DFT results

| formula | space group | case | method | remark | result |
|---|---|---|---|---|---|
| orthorhombic Pb2Ti2P3F3 | Pmmm | -4.5% biaxial strain in the (001) plane, other dimensions held | SevenNet-0 (machine-learned potential) | - | strain energy E_s 50.69 meV per atom; mean in-plane normal stress in the tension-positive convention -11.28 GPa |
| monoclinic SnGe2Si3N8 | C2/m | +3.6% uniaxial strain along [100], other dimensions held | HSE06@PBE | - | calculated minimum vertical band gap 2.184 eV |
| Bi8Te9 | R-3m | +2.25% biaxial strain in the (0001) plane | GFN1-xTB (tight binding) | - | strain energy E_s 4.565 meV per atom; mean in-plane normal stress in the tension-positive convention 1.056 GPa |
| monoclinic RbNaH2O2 | Pm | -3% uniaxial strain along [001], other dimensions held | HSE06@PBE | - | calculated VBM–CBM gap 4.38 eV |
| monoclinic Ba4InNbO8 | C2/m | +3% biaxial strain in the (100) plane | r²SCAN | doubtful | direction-averaged hole mass m_h (harmonic mean) 1.744 mₑ |
| hexagonal CoIn3 | P6_3/mmc | - | r²SCAN | - | formation enthalpy 0.31 eV/atom |
| trigonal ScIn3O6 | P-3m1 | +0.8% uniaxial strain along [11-20] | GGA-PBE | - | atomic volume 13.7 A^3/atom |
| monoclinic MgCd2MnS4 | Pm | +5.4% shear strain between [100] and [001] | GGA-PBEsol | - | calculated VBM–CBM gap 0.91 eV |